Computed values

According to HSE06, the (101) surface of Zn2SnSiP4 in I-4 (ending in half a plane of Zn over P, from the bulk band edges) has an electron affinity of 3.47 eV.